Computed values

[MACE-MPA-0 (machine-learned potential)] titanium silver fluoride TiAgF6 (P-1, No. 2), +1.5% biaxial (001) strain at constant perpendicular cell length: ΔE vs. the undeformed cell = 0.603 meV atom⁻¹, mean in-plane stress (negative in compression) = 0.382 GPa
[r2SCAN+rVV10] alpha-GeSe (Pnma, No. 62), -0.5% uniaxial deformation along [010]: ΔE vs. the undeformed cell = 0.118 meV atom⁻¹, uniaxial stress (+ tensile, − compressive) = -0.306 GPa
[optB88-vdW] rutile SnO2 (P4_2/mnm, No. 136), +1.2% uniaxial deformation along [100]: ΔE vs. the undeformed cell = 0.622 meV atom⁻¹, uniaxial stress (+ tensile, − compressive) = 1.286 GPa
[MS-PBEl] CoPS (Pmn2_1, No. 31), +1% uniaxial deformation along [100]: ΔE vs. the undeformed cell = 0.875 meV atom⁻¹, uniaxial stress (+ tensile, − compressive) = 2.590 GPa
[MACE-MPA-0 (machine-learned potential)] CdSbP (C2, No. 5), uniaxially strained by +1.5% along [100], zero transverse strain: ΔE vs. the undeformed cell = 0.977 meV atom⁻¹, uniaxial stress (+ tensile, − compressive) = 0.742 GPa
[GFN1-xTB (tight binding)] laitakarite (Bi4Se3), +1% biaxial strain parallel to (0001): ΔE vs. the undeformed cell = 1.179 meV atom⁻¹, mean in-plane stress (negative in compression) = 0.693 GPa
[PBEsol] scandium gallium aluminum nitride Sc2GaAlN4 (P4/mmm, No. 123), +2.4% biaxial (001) strain at constant perpendicular cell length: ΔE vs. the undeformed cell = 17.07 meV atom⁻¹, mean in-plane stress (negative in compression) = 10.85 GPa
[optB86b-vdW] AgSc2AsSe2 (I-4m2, No. 119), +2% uniaxial deformation along [100]: ΔE vs. the undeformed cell = 0.710 meV atom⁻¹, uniaxial stress (+ tensile, − compressive) = 0.397 GPa
[GFN1-xTB (tight binding)] cubic Si3N4, uniaxially strained by +4.5% along [111], zero transverse strain: ΔE vs. the undeformed cell = 27.61 meV atom⁻¹, uniaxial stress (+ tensile, − compressive) = 21.00 GPa
[PET-MAD-S 1.6+D3(BJ) (machine-learned potential)] La2SeF2Cl2 (R-3m, No. 166), -2.4% uniaxial deformation along [1-100]: ΔE vs. the undeformed cell = 3.814 meV atom⁻¹, uniaxial stress (+ tensile, − compressive) = -2.348 GPa
[r2SCAN+rVV10] W3MoSe2Te6 (P3m1), +1.2% uniaxial strain along [1-100]: ΔE vs. the undeformed cell = 1.530 meV atom⁻¹, uniaxial stress (+ tensile, − compressive) = 1.667 GPa
[r2SCAN] post-perovskite MgGeO3 (Cmcm, No. 63), -1% biaxial strain parallel to (010): ΔE vs. the undeformed cell = 2.876 meV atom⁻¹, mean in-plane stress (negative in compression) = -5.162 GPa